Calculated properties

Task: estimate the HSE06+SOC result for electrons in the conduction band of Ag2BiScSe4 (space group P2/m, #10).
Answer: highest power factor over relaxation time (300 K) 19 ×10¹⁰ W/(m K² s), highest power factor over relaxation time (600 K) 49 ×10¹⁰ W/(m K² s) and highest power factor over relaxation time (900 K) 71 ×10¹⁰ W/(m K² s)

Q: What does HSE06+SOC give for AgBSe2 (space group C2/c, #15)?
A: The undoped conductivity over relaxation time (900 K) is 8e-05 ×10¹⁸ per Ω m s.